DFT results

With r2SCAN+U, we obtain for Bi₂NiPtO₆ in R3 a formation energy of -1.14 eV per atom.